| formula | space group | theory | formation energy [eV/atom] |
|---|---|---|---|
| Ag16Cd7SnSi8S32 | Cm | r2SCANh | -0.59 |